compound	space group	case	theory	strain normal to the (0001) plane [%]
Sn2CGe	P63mc	(0001) in-plane biaxial strain of +2%	DFT-PBEsol	-0.947